Rh(100) exposed to Cu at a flux of 0.001 ML/s at 350 K was studied in PBE, where its on-terrace diffusion activation energy E$_a$ equals 0.592 eV.
Pd on Rh(100), at 390 K and 0.3 ML/s was studied in PBE, where its on-terrace diffusion activation energy E$_a$ equals 0.725 eV and its step-descent barrier equals 0.814 eV.
Rh on Rh(100), at 570 K and 0.05 ML/s was studied in PBE, where its on-terrace diffusion activation energy E$_a$ equals 0.912 eV and its step-descent barrier equals 1.21 eV.
Au/Pd(100) grown at −2% strain, 330 K and 0.1 ML s⁻¹ was studied in PBE, where its on-terrace diffusion activation energy E$_a$ equals 0.553 eV and its step-descent barrier equals 0.483 eV.
Pd on Pd(100), at 400 K and 0.3 ML/s was studied in VASP (PBE), where its on-terrace diffusion activation energy E$_a$ equals 0.737 eV, its step-descent barrier equals 0.901 eV, its log₁₀ of the surface density of islands in 1/cm² equals 12.85, its seed-layer fraction not covered at 1 monolayers equals 30.4 % and its fraction of atoms exchanged into the seed layer equals 0.0 %.
Within PBE, Ag on Pd(100), at 380 K and 100 ML/s is found to have an on-terrace diffusion activation energy E$_a$ of 0.474 eV and a step-descent barrier of 0.468 eV.
the +2%-strained Ag(100) surface at 250 K under an incident Ag flux of 0.05 ML/s was studied in PBE, where its on-terrace diffusion activation energy E$_a$ equals 0.469 eV and its step-descent barrier equals 0.453 eV.
Within VASP (PBE), Cu/Pd(100) grown at −2% strain, 430 K and 0.2 ML s⁻¹ is found to have an on-terrace diffusion activation energy E$_a$ of 0.631 eV, a step-descent barrier of 0.490 eV, a log₁₀ of the surface density of islands in 1/cm² of 12.28, a seed-layer fraction not covered at 1 monolayers of 0.719 % and a fraction of atoms exchanged into the seed layer of 0.1 %.
Within PBE, the +2%-strained Cu(100) surface at 308 K under an incident Cu flux of 0.001 ML/s is found to have an on-terrace diffusion activation energy E$_a$ of 0.589 eV and a step-descent barrier of 0.601 eV.
Within VASP (PBE), Al on Al(100) at −2% strain, at 285 K and 0.5 ML/s is found to have an on-terrace diffusion activation energy E$_a$ of 0.418 eV, a step-descent barrier of 0.279 eV, a log₁₀ of the surface density of islands in 1/cm² of 12.67, a seed-layer fraction not covered at 1 monolayers of 2.66 % and a fraction of atoms exchanged into the seed layer of 0.0 %.